Simulation summary

Formula; System; Functional; Calculated lowest direct bandgap [eV]
cubic perovskite potassium metaniobate; (001) biaxial strain, ε = -2%; HSE06@PBE; 4.097